First-principles data

r2SCAN+rVV10 predicts that the removal of one surface atom as GeH2(g) on Ge(111), with one H on each top Ge atom, after adsorbing 4.8 H per nm² (1.25 nm² cell) (remark: not checked against measurements; a rebuilt layer, which a real surface needn't reach; an upper bound) has a lowest-energy removal cost among the sites examined, any ligands taken off the surface of 2.35 eV.
optB88-vdW//rev-vdW-DF2 gives SiH3CH3 adsorbed on Ru/Si-terminated CsCl-type RuSi(110) precovered with 3.1 PF3 per nm² (0.97 nm² cell) (remark: the same calculation in rev-vdW-DF2 missed its lab check on clean surfaces; it may split as it lands) an E$_{ad}$ (negative = bound) of -1.20 eV and an adsorption energy relative to that on the clean surface (positive = destabilized) of 0.26 eV.
r2SCAN ΔSCF predicts that the metal atom (of those within 4 Å) whose 1s level changes most at interstitial H (charge +1) in amorphous Ga-Zn oxide (Ga:Zn = 1:2) (remark: not checked against measurements; a learned potential made the glass; without the cell's charged background, about 0.2 eV higher per unit of positive charge; some sites include a lasting rearrangement of the glass) has an average Zn 2p binding energy shift for 17 sites occupied by Zn, with respect to the Zn average in the defect-free film of 0.26 eV, a Zn 2p BE shift vs. the defect-free film's Zn mean (lowest of 17 Zn sites) of -0.37 eV and a Zn 2p core-level binding energy shift relative to the Zn average in the defect-free film (maximum over 17 sites where the atom is Zn) of 1.06 eV.
r²SCAN predicts that C substituting for La in hexagonal La$_2$O$_3$ (P$\bar{3}$m1, trigonal) (spin magnetic moments of 2 and 1 μB in charge states -3 and -4, respectively) (remark: the same atoms are lower as another defect; such values missed their lab check) has an E$_{rel}$ (q = -3, from the q = -4 geometry) of 0.96 eV, an electron–phonon coupling strength (Huang–Rhys factor) in charge state -3, from the geometry of charge state -4 of 34, a ħω_eff, charge state q = -3, along the -3/-4 configuration coordinate of 22 meV, an E$_{rel}$ (q = -4, from the q = -3 geometry) of 0.93 eV, an electron–phonon coupling strength (Huang–Rhys factor) in charge state -4, from the geometry of charge state -3 of 30 and a ħω_eff, charge state q = -4, along the -3/-4 configuration coordinate of 25 meV.
HSE predicts that Pd substituting for Ti in rutile TiO$_2$ (P4$_2$/mnm, tetragonal) (charge -1, spin 1/2, about D2h symmetry, nucleus: Ti with 6 O at 1.87 to 2.00 Å, 3.58 Å from the atom with the most spin, mean of 4 alike) (remark: hardly checked against measurements for such a metal) has an isotropic part of the ⁴⁷Ti hyperfine tensor of 1.58 MHz and a dipolar hyperfine constant T for ⁴⁷Ti (A∥ = a$_{iso}$ + 2T) of 0.58 MHz.
ωB97X-D3(BJ) gives the entrance-channel complex of the protolysis VCl4(g) + (CH3)2NNH2(g) → V(CH3N(CH3)NH)Cl3(g) + HCl(g) (doublet) a H-Cl bond distance (bond that forms during the reaction) of 2.54 angstrom and a Mayer bond order (MBO) of the H–Cl bond created during the reaction of 0.04.
LAK on r2SCAN geometries gives a Zn atom (bonded to 4 O; to 5 O without the defect; 2.21 Å from the defect) at an O vacancy holding two H (charge 0; as two H on metals; the missing O was bonded to 2 In and 2 Zn; nearest metals In at 2.0 Å, Zn at 2.0 Å, Zn at 2.2 Å, In at 2.7 Å and Ga at 3.3 Å) in amorphous InGaZnO4 (cooled at 3 K/ps) (remark: such values missed their lab check; a learned potential made the glass) a ⁶⁷Zn quadrupolar coupling constant C_Q of 28.3 MHz.
r2SCAN on r2SCAN+rVV10 geometries predicts that the reaction Si-CH3 + CH3OH → Si-OCH3 + CH4 of one molecule with one Si-CH3 bond in methylated silica glass (SiCOH) with equal numbers of methyl groups and Si atoms (simulation cell Si$_{22}$C$_{22}$O$_{33}$H$_{66}$) (lowest of all such bonds tested) (remark: the same calculation in r2SCAN+rVV10 missed its lab check on reaction energies; the glass is a bond-switching model) has an E(reacted glass) + E(gas-phase by-product) − E(pristine glass) − E(gas-phase reactant) of -1.32 eV.